DFT results

bare Si(100), with buckled dimers (p(2×2)), one impact of a neutral 25 eV Ar atom, incident at 75° from the normal, on a line that passes 1.56 Å from Si at the top and 1.55 Å from Si 0.7 Å below the top, slab at 0 K, depths below the host's highest atom, negative above it by r2SCAN molecular dynamics (remark: one trajectory, not a mean) -> kinetic energy of the projectile at t = 36.7 fs 24.63 eV, kinetic energy of the projectile at t = 42.7 fs 23.56 eV, kinetic energy of the projectile at t = 52.7 fs 21.10 eV, kinetic energy of the projectile at t = 74.8 fs 20.75 eV, kinetic energy of the projectile at t = 108.2 fs 19.63 eV, kinetic energy of the projectile at t = 141.3 fs 20.07 eV